Simulation summary

Crystal; Symmetry; Functional; ΔEf [eV per atom]
Ge11Ir5O32; Pmm2; r²SCAN; -1.5
CuCd2GaS4; P2; r²SCAN; -0.7
Zn2PI; I-42d; HSE; -0.5
Ni3V2O8; P4_332; HSE; -2.0
SrSnAs2; P2_1/c; r²SCAN; -0.7
Mg2TaRu; P4/nmm; r²SCAN; -0.3
La3Tl; Pm-3n; DFT-LDA; -0.2
TiTa6V12WS38; P1; r²SCAN; -1.1